Computed values

Crystal & Space group & System & Method & Remark & Result \\
\hline
quadruple perovskite YFe4Cu3O12 & Im-3 & neutral Cu vacancy, 40-atom cell, from the pure elements & r²SCAN+rVV10 & doubtful & energy of formation 2.58 eV \\
Hg3 S1 Te2(010) slab & #36 & 3.8 Å thick & PET-OMAD-S (machine-learned potential) & - & surface energy γ 0.14 J/m² \\
Ag2 Hg1 Se2 Sn1 Te2 & #42 & - & DFT (PBEsol) & - & density of states N(E) averaged over approximately E_F ± 0.4 eV 0.170 states/eV per atom \\
C3 Si2 Ti5 & #12 & - & DFT (PBEsol) & - & density of states N(E) averaged over approximately E_F ± 0.4 eV 0.333 states/eV per atom \\
As3 Cs1 Mg4 & #123 & neutral cesium self-interstitial (Cs_i), 32-atom supercell, referenced to the pure elements & SevenNet-l3i5 (machine-learned potential) & - & energy of formation 1.06 eV \\
α-cristobalite aluminium orthophosphate & - & silicon on the aluminum site (Si_Al), substituted fraction x = 1/4 & DFT (r2SCAN) & - & lattice parameter a 7.149 Å; b 7.150 Å; c-axis length 7.091 Å; doped-site bond distance d_avg, averaged over the 4 nearest neighbours 1.624 Å; ΔV_atom/V_atom 2.760 % \\
HP3-silicon(IV) sulfide & - & tungsten on the silicon site (W_Si), substituted fraction x = 1/8 & r²SCAN0 & doubtful & computed largest E_g near the Fermi energy 2.095 eV \\
S6 Te1 Zn7 & #1 & phosphorus on the sulfur site (P_S) (site 5 of 6), substituted fraction x = 1/12 & PET-OMat-S+D3(BJ) (machine-learned potential) & - & substitution energy 1.95 eV \\